Simulation summary

optB88-vdW run on Ca₂AlF₈, (100) film, around 13 Å in thickness, indices relative to the ordered structure's axes, outermost Ca exchanged for Ba (remark: doubtful: the cells may differ in a second way, such as a distortion that only some of them made, so their differences needn't come from the stated change) finished: density of states within about 0.2 eV of the Fermi level = 0.923 states/eV per atom
DFT-PBEsol run on MgFe₆Ge₄, (0001) film, around 13 Å in thickness, indices relative to the ordered structure's axes, outermost Ge exchanged for Si finished: density of states within about 0.2 eV of the Fermi level = 0.836 states/eV per atom, spin polarisation near the Fermi level = -48.04 %, largest spin moment on one atom = 1.903 μB
DFT-PBEsol run on ordered InGaS₀.₅Te₂.₅ (Cm) finished: density of states within about 0.2 eV of the Fermi level = 0.064 states/eV per atom
DFT-PBEsol run on V₃C₂ (Cmcm) finished: density of states within about 0.2 eV of the Fermi level = 0.482 states/eV per atom, shear modulus (Hill average) = 179.3 GPa, Young's modulus (Hill average) = 447.4 GPa, Poisson's ratio (Hill average) = 0.247, longitudinal speed of sound in a polycrystal = 9.304 km/s, transverse speed of sound in a polycrystal = 5.390 km/s
vdW-DF-cx run on Fe₄Pt₃Pd₂ (C2/m) finished: density of states within about 0.2 eV of the Fermi level = 0.828 states/eV per atom, spin polarisation near the Fermi level = -59.28 %, largest spin moment on one atom = 2.970 μB
DFT-PBEsol run on Ce2Br5 (P21/m), (001) surface, 13.4 Å film finished: density of states within about 0.2 eV of the Fermi level = 1.821 states/eV per atom, largest spin moment on one atom = 1.230 μB
BEEF-vdW run on MnFe2PdNi2 (P4/mmm) finished: density of states within about 0.2 eV of the Fermi level = 0.775 states/eV per atom, spin polarisation near the Fermi level = -60.86 %, largest spin moment on one atom = 3.422 μB
r²SCAN+rVV10 run on CoPt2 (I4/mmm), (100) surface, 4.0 Å film finished: density of states within about 0.2 eV of the Fermi level = 0.811 states/eV per atom, spin polarisation near the Fermi level = -54.73 %, largest spin moment on one atom = 2.267 μB
DFT-r2SCAN run on CaNi2In2 (C2/m), (010) surface, 11.9 Å film finished: density of states within about 0.2 eV of the Fermi level = 0.690 states/eV per atom
DFT (LDA) run on MnNiP (P4/nmm), (100) surface, 8.4 Å thin film finished: density of states within about 0.2 eV of the Fermi level = 0.606 states/eV per atom, spin polarisation near the Fermi level = -15.87 %, largest spin moment on one atom = 3.878 μB
vdW-DF-C09 run on CrRh₂ (I4/mmm) finished: density of states within about 0.2 eV of the Fermi level = 0.976 states/eV per atom, mean Fermi velocity = 4.473 10⁵ m/s
optB86b-vdW run on TiCu₃ (P6₃/mmc), (10-10) surface, 9.2 Å thin film finished: density of states within about 0.2 eV of the Fermi level = 0.731 states/eV per atom
rMS-RPBEl run on TiNbRu₃Al (Amm2), (010) surface, 4.3 Å thin film finished: density of states within about 0.2 eV of the Fermi level = 0.660 states/eV per atom
HISS+SOC run on ThNiAl (P-62m), (10-10) surface, 12.0 Å thin film finished: density of states within about 0.2 eV of the Fermi level = 0.450 states/eV per atom
DFT-PBEsol run on BaCu₂Si (Pmmn), (010) surface, 13.1 Å thin film finished: density of states within about 0.2 eV of the Fermi level = 0.392 states/eV per atom
DFT-PBEsol run on Ba₈Pt₃Pd₂ (C2/m), (110) surface, 7.6 Å thin film finished: density of states within about 0.2 eV of the Fermi level = 0.594 states/eV per atom
WC run on Y₂PdSe (R-3m), (11-20) surface, 7.9 Å thin film finished: density of states within about 0.2 eV of the Fermi level = 0.412 states/eV per atom
DFT (LDA) run on V₃CrMn (Cmcm), (001) surface, 6.1 Å thin film finished: density of states within about 0.2 eV of the Fermi level = 1.213 states/eV per atom
SCAN+rVV10 run on Ta2VC2, (11-20) film, about 9 Å thick (on the ordered crystal's own axes), with Hf for the outermost Ta finished: density of states within about 0.2 eV of the Fermi level = 0.406 states/eV per atom
HSE12 run on MgGa (P-6m2), (11-20) surface, 9.5 Å film (remark: doubtful) finished: density of states within about 0.2 eV of the Fermi level = 0.298 states/eV per atom
DFT-PBEsol run on Hf₃Mo₂Pd (Cmmm), (010) surface, 6.9 Å thin film finished: density of states within about 0.2 eV of the Fermi level = 1.042 states/eV per atom
DFT-r2SCAN run on HfTiSi, (101) film, around 10 Å in thickness, indices relative to the ordered structure's axes, outermost Ti exchanged for V (remark: doubtful) finished: density of states within about 0.2 eV of the Fermi level = 0.669 states/eV per atom, spin polarisation near the Fermi level = 4.98 %, largest spin moment on one atom = 2.255 μB
DFT-PBEsol run on BaAu₂InSn (I-4m2), (100) surface, 6.9 Å thin film (remark: doubtful) finished: density of states within about 0.2 eV of the Fermi level = 0.645 states/eV per atom
vdW-DF3-opt2 run on CaNiRuGe₂ (I-4m2), (100) surface, 6.0 Å thin film finished: density of states within about 0.2 eV of the Fermi level = 0.696 states/eV per atom
DFT-PBEsol run on Sc₂CoSi₂ (P4/mbm), (100) surface, 12.2 Å thin film finished: density of states within about 0.2 eV of the Fermi level = 0.757 states/eV per atom
r²SCAN+SOC run on La₃AuAl₃Si₂ (P-62m), (10-10) surface, 18.7 Å thin film finished: density of states within about 0.2 eV of the Fermi level = 0.453 states/eV per atom
rVV10 run on VSe2 (P-6m2), sheet, 2 layers finished: density of states within about 0.2 eV of the Fermi level = 0.276 states/eV per atom, spin polarisation near the Fermi level = -68.52 %, largest spin moment on one atom = 0.953 μB
DFT-PBEsol run on LiMgPtSb (F-43m), (110) surface, 9.1 Å film finished: density of states within about 0.2 eV of the Fermi level = 0.150 states/eV per atom
MS-B86bl run on Nb₂CN (Cmc2₁), (110) surface, 12.4 Å thin film finished: density of states within about 0.2 eV of the Fermi level = 0.473 states/eV per atom
DFT-PBEsol run on Ti₂AgAl₃ (Cmmm), (010) surface, 12.4 Å thin film finished: density of states within about 0.2 eV of the Fermi level = 0.732 states/eV per atom
DFT-r2SCAN run on WTi₃O₈ (Immm), (010) surface, 9.8 Å thin film finished: density of states within about 0.2 eV of the Fermi level = 0.219 states/eV per atom, spin polarisation near the Fermi level = 73.91 %, largest spin moment on one atom = 0.579 μB
DFT-HSE06 run on VMoRu (P4/nmm) finished: density of states within about 0.2 eV of the Fermi level = 0.477 states/eV per atom